Computed values

Au5Bi (space group P2/m, #10); WC; lowest optical phonon at the zone centre (negative if imaginary) 55.15 cm⁻¹
IrPtGe2Si2 (space group R-3m, #166); MACE-MPA-0 (machine-learned potential); lowest optical phonon at the zone centre (negative if imaginary) 52.85 cm⁻¹
V3IrNi3Si5 (space group R3m); MACE-MPA-0 (machine-learned potential); lowest optical phonon at the zone centre (negative if imaginary) 49.09 cm⁻¹
C4H8N10O8 (space group P-1, #2); PET-MAD-S 1.6+D3(BJ) (machine-learned potential); lowest optical phonon at the zone centre (negative if imaginary) 60.49 cm⁻¹
Cs2SnH5F (space group I4mm, #107); SevenNet-0 (machine-learned potential); lowest optical phonon at the zone centre (negative if imaginary) 52.86 cm⁻¹
Y3Zn2Ga (space group P-3m1, #164); HSE06; lowest optical phonon at the zone centre (negative if imaginary) 88.76 cm⁻¹
Hf2CrAg (space group P4/mmm, #123); PBEsol; lowest optical phonon at the zone centre (negative if imaginary) 78.45 cm⁻¹
B6As (space group R-3m, #166), +0.75% shear strain between [0001] and [11-20]; PBEsol; lowest optical phonon at the zone centre (negative if imaginary) 222.9 cm⁻¹; mean electronic relative permittivity 7.752; long-wavelength refractive index (mean over directions) 2.784
Co3AgCu3 (space group I4mm, #107); PET-OMat-S (machine-learned potential); lowest optical phonon at the zone centre (negative if imaginary) 66.98 cm⁻¹
Ru4Si3Ge (space group R3, #146); PBEsol; lowest optical phonon at the zone centre (negative if imaginary) 149.2 cm⁻¹
Ca3SnF2 (space group Cmcm, #63); SevenNet-l3i5 (machine-learned potential); lowest optical phonon at the zone centre (negative if imaginary) 51.75 cm⁻¹
C28H14Cl2N4 (space group P-1, #2), +0.75% biaxial strain in the (001) plane; r²SCAN+D3(BJ); lowest optical phonon at the zone centre (negative if imaginary) 47.31 cm⁻¹
Ta2Pd2GeSi (space group Pmc21); MACE-MPA-0 (machine-learned potential); lowest optical phonon at the zone centre (negative if imaginary) 72.15 cm⁻¹
Ag2HgSnS2Te2 (space group Fmm2); PET-MAD-S 1.6 (machine-learned potential); lowest optical phonon at the zone centre (negative if imaginary) 20.03 cm⁻¹
La2In2Ge2O (space group I4/mmm, #139); r2SCAN; lowest optical phonon at the zone centre (negative if imaginary) 50.80 cm⁻¹
Ga2BN3 (space group Imm2, #44), at 5 GPa; PBEsol; lowest optical phonon at the zone centre (negative if imaginary) 177.6 cm⁻¹
Zr2Pt2GaBi (space group I-42d, #122); PET-OMAD-S (machine-learned potential); lowest optical phonon at the zone centre (negative if imaginary) 82.65 cm⁻¹
Mn5Ga2Al (space group I4/mmm); rVV10 (remark: not the ground state); lowest optical phonon at the zone centre (negative if imaginary) 156.9 cm⁻¹
SiO2 (space group P2_1/c, #14), -0.75% biaxial strain in the (100) plane; r2SCAN (remark: doubtful); lowest optical phonon at the zone centre (negative if imaginary) 26.41 cm⁻¹
Cu2HgSiSeTe3 (space group Cm, #8); MACE-MPA-0 (machine-learned potential); lowest optical phonon at the zone centre (negative if imaginary) 34.44 cm⁻¹
As5P, sheet, +3% biaxial strain in its plane; PBEsol; lowest optical phonon at the zone centre (negative if imaginary) 23.58 cm⁻¹
VMo2Mn6Si3 (space group C2/m); SevenNet-l3i5 (machine-learned potential); lowest optical phonon at the zone centre (negative if imaginary) 81.91 cm⁻¹
Sc3InN2 (space group P6_3/mmc, #194); PET-OMat-S (machine-learned potential); lowest optical phonon at the zone centre (negative if imaginary) 51.88 cm⁻¹
SrPtGa6 (space group P4/mmm, #123); MACE-MPA-0 (machine-learned potential); lowest optical phonon at the zone centre (negative if imaginary) 49.37 cm⁻¹